Computed values

Calculations on TiAl3-type Pd3In (space group I4/mmm) (started as I4/mmm (form 2)) with LDA (remark: doubtful: it includes the strain energy of another functional's geometry) yield an energy relative to the I4/mmm (form 1) phase of 8.170 meV/atom.